Computed values

PET-OMat-S (machine-learned potential) predicts that TiZrBa2O6 (#225) (-2% biaxial strain in the (001) plane) has a lowest zone-center optical phonon frequency (negative if imaginary) of -115.8 cm⁻¹.
PBE predicts that C (Fd-3m) (+3% uniaxial strain along [001]) has a static εr of 5.9. Experiment gives unstrained C (diamond, Fd-3m) a static permittivity of 5.7 (dc).